compound; space group; case; method; electronic density of states near the Fermi level (within about 0.4 eV) [states/eV per atom]
molybdenum indium arsenide Mo6InAs; Pm-3, cubic; substitutional mercury impurity at the indium site, 1 in 4; r²SCAN+SOC; 0.504
HfN; P63/mmc; neutral N vacancy, under -3% of biaxial strain in the (0001) plane, 36-atom cell; GGA-PBE; 0.305